orthorhombic Ga3O4 (space group Imma, orthorhombic), lattice fixed to that of Al3O4 | DFT-PBEsol | density of states within about 0.4 eV of the Fermi level 0.171 states/eV per atom
NaCl-type calcium selenide, uniaxially strained by -0.75% along [110] | DFT-PBEsol | hole mass (harmonic mean over directions) 0.376 m_e | energy relative to the unstrained cell 0.364 meV/atom | uniaxial stress, positive in tension -0.586 GPa
hexagonal rubidium graphite (space group P6/mmm, hexagonal), (0001) plane strained biaxially by +3% | r2SCAN+D3(BJ) | density of states within about 0.2 eV of the Fermi level 0.230 states/eV per atom
trigonal In2AsSb (space group P3m1, trigonal) | SevenNet-0 (machine-learned potential) | lowest optical phonon at the zone centre (negative if imaginary) 41.42 cm⁻¹
orthorhombic Ti2N2ClBr (space group Pmm2, orthorhombic), (001) plane strained biaxially by +0.75% | hybrid DFT (HSE06) | calculated smallest direct gap 1.500 eV
monoclinic Cr3Li3SiO8 (space group P2, monoclinic) | PBE+U | largest spin moment on one atom 2.930 μB
WTiNb2O8 (space group Pm), +1% uniaxial strain along [001], other dimensions held | DFT-PBEsol | density of states within about 0.4 eV of the Fermi level 0.472 states/eV per atom | energy relative to the unstrained cell 1.006 meV/atom | uniaxial stress, positive in tension 3.355 GPa
molybdenum ditelluride, atomically thin sheet | DFT-PBE (remark: doubtful) | density of states within about 0.2 eV of the Fermi level 0.210 states/eV per atom